DFT results

| formula | space group | case | functional | result |
|---|---|---|---|---|
| ordered Hg0.25Mg0.25Zn0.5Se0.25Te0.75 | No. 6 | - | MACE-MPA-0 (machine-learned potential) | volume 31.0 Å³/atom |
| ordered HfSn0.5Ge0.5O4 | No. 65 | - | DFT (PBEsol) | lowest optical phonon at the zone centre (negative if imaginary) 81.86 cm⁻¹; mean electronic relative permittivity 4.609; mean lattice thermal conductivity at 300 K 20.82 W/(m K); mean lattice thermal conductivity at 300 K with a single isotope of each element 21.10 W/(m K); long-wavelength refractive index (mean over directions) 2.147 |
| Au2Ga2Te3Se | C2 | -3.6% biaxial strain in the (001) plane, other dimensions held | hybrid DFT (HSE06) | theoretical band gap 0.53 eV |
| NiZnAs | No. 216 | - | WC | density of states within about 0.2 eV of the Fermi level 0.397 states/eV per atom; mean Fermi velocity 7.251 10⁵ m/s |
| RbAgMg2Sb2 | No. 99 | - | DFT (r2SCAN) | density 4.257 g/cm³; mean distance to the nearest neighbour 3.019 Å; mean distance from Rb to its 9 nearest neighbours 3.939 Å; mean distance from Ag to its 9 nearest neighbours 3.139 Å |
| FeNbO4 | No. 22 | - | r2SCAN-L | net moment 0.00 μB/atom |
| CaHfPt2Sn | I-4m2 | - | rev-vdW-DF2 | lowest optical phonon at the zone centre (negative if imaginary) 74.21 cm⁻¹ |
| Ba2CaZn3O3S3 | No. 146 | -4.5% (0001) biaxial strain, out-of-plane dimension fixed | DFT (PBEsol) | energy relative to the unstrained cell 46.31 meV/atom; mean in-plane stress, positive in tension -9.414 GPa |